LiTaN2 in #122 by PET-MAD-S 1.6 (machine-learned potential) => bulk modulus K 82 GPa
CoB in Pnma, +3% biaxial strain in the (010) plane, other dimensions held by r2SCAN meta-GGA => calculated E_g 0.0 eV; vs measured: unstrained CoB (Pnma): band gap 0 eV (a metal, no gap)
Cu2ZnSnSe3S in #8 by GGA-PBEsol => atomic volume 22 Å^3/atom
SiGe in #69, at 1 GPa by GFN1-xTB (tight binding) => calculated E_g 0.0 eV; vs measured: Si0.5Ge0.5 (alloy, amorphous): optical gap 1.45 eV (film, hydrogenated a-Si,Ge:H, about 50 at.% Ge, glow discharge, Tauc plot)